Within HSE06+D3(BJ), Sb4Se2S (space group R-3m) (at 1.5 GPa) is found to have a volume of 25.0 Å³ per atom.